- potassium lanthanum selenide KLaSe2 in R-3m: HSE06 hybrid DFT calculated least direct gap 3.41 eV
- ZrPoTe2Cl6 in P2: HSE06+D3 calculated least direct gap 2.10 eV, density 4.36 g/cm³, energy above competing phases 45 meV/atom
- Rb2AuSb in Cmcm: HSE06 hybrid DFT calculated least direct gap 1.67 eV
- NdAgTe2 in P21212: HSE06 hybrid DFT (remark: 4f levels left out) calculated least direct gap 1.20 eV